Simulation summary

* monoclinic BaPd2S4 in P21/m, monoclinic: r2SCAN+rVV10 formation energy -1.01 eV/atom